Computed values

| Formula | Symmetry | Theory | Result |
|---|---|---|---|
| Zn2Mn(PO4)2 | P-1, no. 2 | r²SCAN+U | nearest neighbours (P–O) 1.53 Å; nearest neighbours (Zn–O) 1.99 Å; nearest neighbours (Mn–O) 2.06 Å |
| CaCO3 | P321, no. 150 | r²SCAN | electron mass (in the ab plane) 2.3 m_e; electron mass (along c) 1.9 m_e |
| ErCo12B6 (erbium cobalt boride) | R-3m, no. 166 | r²SCAN | bulk modulus 218 GPa |
| BaLaPd2Sn4 | Amm2 | r²SCAN | interband ε2 (3 eV) 11; interband ε2 (5 eV) 7.4 |
| KAgSeF6 | P312, no. 149 | r²SCAN shifted to the HSE06 gap | refractive index at 589 nm (across c) 1.63; refractive index at 589 nm (along c) 1.58 |
| Cs3RbTe2O8 | P-3m1, no. 164 | r²SCAN shifted to the HSE06 gap | onset of direct absorption at 1 per μm 5.30 eV; calculated onset above band gap 0.36 eV; onset of direct absorption at 10 per μm 5.63 eV; direct absorption at 589 nm 0.00 per μm; efficiency of an ideal solar cell 0.5 μm thick by direct absorption 0.0 % |
| Np(SO4)2 | C2/m, no. 12 | r²SCAN | formation energy -2.0 eV/atom |
| Ti2V2N3 (titanium vanadium nitride) | C2/m, no. 12 | HSE06 | calculated band gap 0.0 eV |
| Ca2GeS4 | Fddd | r²SCAN+rVV10 | elastic constant (C11) 79.0 GPa; elastic constant (C12) 29.6 GPa; elastic constant (C13) 40.4 GPa; elastic constant (C22) 87.6 GPa; elastic constant (C23) 29.4 GPa; elastic constant (C33) 100 GPa |
| CaLaPd4Si4 (calcium lanthanum palladium silicide) | P4/mmm, no. 123 | r²SCAN | quadrupole coupling size (La) 4.54 MHz; highest NQR line (La) 0.974 MHz; field gradient Vzz (Pd) 1.62 ×10²¹ V/m²; field gradient's asymmetry (Pd) 0.43; quadrupole coupling size (Pd) 25.9 MHz; highest NQR line (Pd) 7.52 MHz |
| Zn2ScSbO6 | R3, no. 146 | r²SCAN | shear modulus 83.9 GPa; Young's modulus 219 GPa; Poisson ratio 0.31; density 5.89 g/cm³; hydrostatic bulk modulus 187 GPa; universal anisotropy index 0.09 |
| MgPd9Ga2 intermetallic | P4/mmm, no. 123 | r²SCAN | states at the Fermi level per eV per atom of its element (Pd 4d) 0.95; states at the Fermi level per eV per atom of its element (Ga 4s) 0.23; states at the Fermi level per eV per atom of its element (Ga 4p) 0.15 |
| Pd2Cu2As (palladium copper arsenide) | C2/c, no. 15 | r²SCAN | mean Bader basin volume (Pd) 16.0 Å³; mean Bader basin volume (Cu) 11.2 Å³; mean Bader basin volume (As) 14.9 Å³ |
| Y4Pt3Ag | Pm | r²SCAN | states at Fermi level with spin-orbit coupling 0.56 per eV per atom |
| Y4RhTe3 (yttrium rhodium telluride) | P2/c, no. 13 | r²SCAN+rVV10 | states at Fermi level with spin-orbit coupling 0.56 per eV per atom |
| BaSrLaBiO6 | P-1 | r²SCAN | mean Bader basin volume (Ba) 23.6 Å³; mean Bader basin volume (Sr) 18.0 Å³; mean Bader basin volume (La) 18.1 Å³; mean Bader basin volume (Bi) 12.6 Å³; mean Bader basin volume (O) 15.5 Å³ |
| BaGdAgSe2S | Cmcm | r²SCAN+rVV10 | electron effective mass 0.70 m_e |
| TaVW14 intermetallic | Cmmm, no. 65 | r²SCAN | reflectance (450 nm) 52 %; reflectance (550 nm) 55 %; reflectance (633 nm) 57 %; reflectance (650 nm) 58 % |
| MoO3 | P4/nmm | r²SCAN | electron mass (in the ab plane) 0.16 m_e |
| C6H8CuN10O2 | P21/c | r²SCAN+rVV10 | site moments (Cu) 0.69 μB; site moments (O) 0.05 μB |
| LiOsO2F2 | P21/c, no. 14 | r²SCAN shifted to the HSE06 gap | calculated onset above band gap 0.12 eV; onset of direct absorption at 10 per μm 2.11 eV; direct absorption at 589 nm 9.2 per μm; efficiency of an ideal solar cell 0.5 μm thick by direct absorption 19.8 % |
| BiIn2S4 (bismuth indium sulfide) | P4/nnc, no. 126 | r²SCAN+rVV10 | mean Bader charge (Bi) 0.97 e; mean Bader charge (In) 1.33 e; mean Bader charge (S) -0.91 e |
| Na3Zn2NiF9 (sodium zinc nickel fluoride) | P-3m1, no. 164 | HSE06 | sizes of the largest moments within atomic spheres (Ni) 1.75 μB |
| K3Tl2US6 (potassium thallium uranium sulfide) | P-1, no. 2 | r²SCAN+rVV10 | electron effective mass 5.60 m_e |